First-principles data

crystal	symmetry	case	method	remark	result
GaAlS3	Cm	temperature: 300	Boltzmann equation in r2SCAN+rVV10	-	average κ_lat (r2SCAN+vdW, 300 K) 14.3 W/mK; smallest eigenvalue of the κ_L tensor at 300 K (r2SCAN-BTE) 9.08 W/mK; ratio of κ_L in the most conductive direction to that in the least conductive at 300 K (Boltzmann transport, r²SCAN) 2.43; r2SCAN Boltzmann-equation mean phonon linewidth relative to frequency at 300 K 0.86 %; relative coherence contribution to the lattice thermal conductivity at 300 K (BTE, r2SCAN) 0.38 %
RbGaSnTe4	P4/nbm, #125	temperature: 300	Boltzmann equation in r2SCAN+rVV10	-	average κ_lat (r2SCAN+vdW, 300 K) 0.98 W/mK; smallest eigenvalue of the κ_L tensor at 300 K (r2SCAN-BTE) 0.50 W/mK; ratio of κ_L in the most conductive direction to that in the least conductive at 300 K (Boltzmann transport, r²SCAN) 3.89; r2SCAN Boltzmann-equation mean phonon linewidth relative to frequency at 300 K 3.21 %; relative coherence contribution to the lattice thermal conductivity at 300 K (BTE, r2SCAN) 7.93 %
ReAlSi	I4mm, #107	temperature: 300	Boltzmann equation in r2SCAN+rVV10	-	average κ_lat (r2SCAN+vdW, 300 K) 25.1 W/mK; smallest eigenvalue of the κ_L tensor at 300 K (r2SCAN-BTE) 23.95 W/mK; ratio of κ_L in the most conductive direction to that in the least conductive at 300 K (Boltzmann transport, r²SCAN) 1.07; r2SCAN Boltzmann-equation mean phonon linewidth relative to frequency at 300 K 0.60 %; relative coherence contribution to the lattice thermal conductivity at 300 K (BTE, r2SCAN) 0.28 %
BaMg2Bi2	P-3m1, #164	temperature: 300	Boltzmann equation in r2SCAN+rVV10	-	average κ_lat (r2SCAN+vdW, 300 K) 7.18 W/mK; smallest eigenvalue of the κ_L tensor at 300 K (r2SCAN-BTE) 6.76 W/mK; ratio of κ_L in the most conductive direction to that in the least conductive at 300 K (Boltzmann transport, r²SCAN) 1.09; r2SCAN Boltzmann-equation mean phonon linewidth relative to frequency at 300 K 0.70 %; relative coherence contribution to the lattice thermal conductivity at 300 K (BTE, r2SCAN) 1.00 %
ZnBe4Te5	I-4, #82	temperature: 300	Boltzmann equation in r2SCAN+rVV10	-	average κ_lat (r2SCAN+vdW, 300 K) 23.1 W/mK; smallest eigenvalue of the κ_L tensor at 300 K (r2SCAN-BTE) 22.94 W/mK; ratio of κ_L in the most conductive direction to that in the least conductive at 300 K (Boltzmann transport, r²SCAN) 1.01; r2SCAN Boltzmann-equation mean phonon linewidth relative to frequency at 300 K 0.51 %; relative coherence contribution to the lattice thermal conductivity at 300 K (BTE, r2SCAN) 0.39 %
ZnGa2SiN4	I-42m, #121	temperature: 300	Boltzmann equation in r2SCAN+rVV10	-	average κ_lat (r2SCAN+vdW, 300 K) 79.0 W/mK; smallest eigenvalue of the κ_L tensor at 300 K (r2SCAN-BTE) 78.55 W/mK; ratio of κ_L in the most conductive direction to that in the least conductive at 300 K (Boltzmann transport, r²SCAN) 1.01; r2SCAN Boltzmann-equation mean phonon linewidth relative to frequency at 300 K 0.48 %; relative coherence contribution to the lattice thermal conductivity at 300 K (BTE, r2SCAN) 0.18 %
AlSnGeSb	R3m, #160	temperature: 300	Boltzmann equation in r2SCAN+rVV10	-	average κ_lat (r2SCAN+vdW, 300 K) 25.8 W/mK; smallest eigenvalue of the κ_L tensor at 300 K (r2SCAN-BTE) 21.14 W/mK; ratio of κ_L in the most conductive direction to that in the least conductive at 300 K (Boltzmann transport, r²SCAN) 1.33; r2SCAN Boltzmann-equation mean phonon linewidth relative to frequency at 300 K 0.40 %; relative coherence contribution to the lattice thermal conductivity at 300 K (BTE, r2SCAN) 0.18 %
GeS2	P42/nmc, #137	temperature: 300	Boltzmann equation in r2SCAN+rVV10	-	average κ_lat (r2SCAN+vdW, 300 K) 24.4 W/mK; smallest eigenvalue of the κ_L tensor at 300 K (r2SCAN-BTE) 1.29 W/mK; ratio of κ_L in the most conductive direction to that in the least conductive at 300 K (Boltzmann transport, r²SCAN) 27.80; r2SCAN Boltzmann-equation mean phonon linewidth relative to frequency at 300 K 0.80 %; relative coherence contribution to the lattice thermal conductivity at 300 K (BTE, r2SCAN) 1.00 %
PtSiS	P213	temperature: 300	Boltzmann equation in r2SCAN+rVV10	-	average κ_lat (r2SCAN+vdW, 300 K) 44.5 W/mK; smallest eigenvalue of the κ_L tensor at 300 K (r2SCAN-BTE) 44.53 W/mK; ratio of κ_L in the most conductive direction to that in the least conductive at 300 K (Boltzmann transport, r²SCAN) 1.00; r2SCAN Boltzmann-equation mean phonon linewidth relative to frequency at 300 K 0.23 %; relative coherence contribution to the lattice thermal conductivity at 300 K (BTE, r2SCAN) 0.15 %
HgZnTe2	I-42d	temperature: 300	Boltzmann equation in r2SCAN+rVV10	-	average κ_lat (r2SCAN+vdW, 300 K) 1.07 W/mK; smallest eigenvalue of the κ_L tensor at 300 K (r2SCAN-BTE) 1.04 W/mK; ratio of κ_L in the most conductive direction to that in the least conductive at 300 K (Boltzmann transport, r²SCAN) 1.09; r2SCAN Boltzmann-equation mean phonon linewidth relative to frequency at 300 K 4.10 %; relative coherence contribution to the lattice thermal conductivity at 300 K (BTE, r2SCAN) 8.14 %
Tl2PtAs4Se8	P-1	temperature: 300	Boltzmann equation in r2SCAN+rVV10	-	average κ_lat (r2SCAN+vdW, 300 K) 0.36 W/mK; smallest eigenvalue of the κ_L tensor at 300 K (r2SCAN-BTE) 0.21 W/mK; ratio of κ_L in the most conductive direction to that in the least conductive at 300 K (Boltzmann transport, r²SCAN) 2.45; r2SCAN Boltzmann-equation mean phonon linewidth relative to frequency at 300 K 4.97 %; relative coherence contribution to the lattice thermal conductivity at 300 K (BTE, r2SCAN) 33.83 %
Ga3AsSe3	R3m, #160	temperature: 300	Boltzmann equation in r2SCAN+rVV10	-	average κ_lat (r2SCAN+vdW, 300 K) 9.9 W/mK; smallest eigenvalue of the κ_L tensor at 300 K (r2SCAN-BTE) 9.56 W/mK; ratio of κ_L in the most conductive direction to that in the least conductive at 300 K (Boltzmann transport, r²SCAN) 1.12; r2SCAN Boltzmann-equation mean phonon linewidth relative to frequency at 300 K 0.68 %; relative coherence contribution to the lattice thermal conductivity at 300 K (BTE, r2SCAN) 1.11 %
Ti2Co2SnTe	P-4m2, #115	temperature: 300	Boltzmann equation in r2SCAN+rVV10	-	average κ_lat (r2SCAN+vdW, 300 K) 20.5 W/mK; smallest eigenvalue of the κ_L tensor at 300 K (r2SCAN-BTE) 19.40 W/mK; ratio of κ_L in the most conductive direction to that in the least conductive at 300 K (Boltzmann transport, r²SCAN) 1.08; r2SCAN Boltzmann-equation mean phonon linewidth relative to frequency at 300 K 0.42 %; relative coherence contribution to the lattice thermal conductivity at 300 K (BTE, r2SCAN) 0.52 %
Be2SeS	P-4m2, #115	temperature: 300	Boltzmann equation in r2SCAN+rVV10	-	average κ_lat (r2SCAN+vdW, 300 K) 80.7 W/mK; smallest eigenvalue of the κ_L tensor at 300 K (r2SCAN-BTE) 64.47 W/mK; ratio of κ_L in the most conductive direction to that in the least conductive at 300 K (Boltzmann transport, r²SCAN) 1.38; r2SCAN Boltzmann-equation mean phonon linewidth relative to frequency at 300 K 0.26 %; relative coherence contribution to the lattice thermal conductivity at 300 K (BTE, r2SCAN) 0.08 %
Sn11As4	F-43m, #216	temperature: 300	Boltzmann equation in r2SCAN+rVV10	without scattering by electrons	average κ_lat (r2SCAN+vdW, 300 K) 7.9 W/mK; smallest eigenvalue of the κ_L tensor at 300 K (r2SCAN-BTE) 7.93 W/mK; ratio of κ_L in the most conductive direction to that in the least conductive at 300 K (Boltzmann transport, r²SCAN) 1.00
BaAu2SiTe4	I222, #23	temperature: 300	Boltzmann equation in r2SCAN+rVV10	-	average κ_lat (r2SCAN+vdW, 300 K) 0.52 W/mK; smallest eigenvalue of the κ_L tensor at 300 K (r2SCAN-BTE) 0.30 W/mK; ratio of κ_L in the most conductive direction to that in the least conductive at 300 K (Boltzmann transport, r²SCAN) 2.45; r2SCAN Boltzmann-equation mean phonon linewidth relative to frequency at 300 K 5.61 %; relative coherence contribution to the lattice thermal conductivity at 300 K (BTE, r2SCAN) 16.09 %
Cs2ZnSnTe4	C2/c, #15	temperature: 300	Boltzmann equation in r2SCAN+rVV10	-	average κ_lat (r2SCAN+vdW, 300 K) 0.26 W/mK; smallest eigenvalue of the κ_L tensor at 300 K (r2SCAN-BTE) 0.20 W/mK; ratio of κ_L in the most conductive direction to that in the least conductive at 300 K (Boltzmann transport, r²SCAN) 1.48; r2SCAN Boltzmann-equation mean phonon linewidth relative to frequency at 300 K 7.26 %; relative coherence contribution to the lattice thermal conductivity at 300 K (BTE, r2SCAN) 47.67 %
Ba2CaBi2	Cmc21, #36	temperature: 300	Boltzmann equation in r2SCAN+rVV10	-	average κ_lat (r2SCAN+vdW, 300 K) 1.05 W/mK; smallest eigenvalue of the κ_L tensor at 300 K (r2SCAN-BTE) 0.89 W/mK; ratio of κ_L in the most conductive direction to that in the least conductive at 300 K (Boltzmann transport, r²SCAN) 1.45; r2SCAN Boltzmann-equation mean phonon linewidth relative to frequency at 300 K 1.50 %; relative coherence contribution to the lattice thermal conductivity at 300 K (BTE, r2SCAN) 6.00 %
Cs3TaTe4	Pnma, #62	temperature: 300	Boltzmann equation in r2SCAN+rVV10	-	average κ_lat (r2SCAN+vdW, 300 K) 0.17 W/mK; smallest eigenvalue of the κ_L tensor at 300 K (r2SCAN-BTE) 0.15 W/mK; ratio of κ_L in the most conductive direction to that in the least conductive at 300 K (Boltzmann transport, r²SCAN) 1.16; r2SCAN Boltzmann-equation mean phonon linewidth relative to frequency at 300 K 7.20 %; relative coherence contribution to the lattice thermal conductivity at 300 K (BTE, r2SCAN) 60.00 %
ScBr3	R-3c	temperature: 300	Boltzmann equation in r2SCAN+rVV10	-	average κ_lat (r2SCAN+vdW, 300 K) 2.46 W/mK; smallest eigenvalue of the κ_L tensor at 300 K (r2SCAN-BTE) 2.16 W/mK; ratio of κ_L in the most conductive direction to that in the least conductive at 300 K (Boltzmann transport, r²SCAN) 1.41; r2SCAN Boltzmann-equation mean phonon linewidth relative to frequency at 300 K 2.30 %; relative coherence contribution to the lattice thermal conductivity at 300 K (BTE, r2SCAN) 7.63 %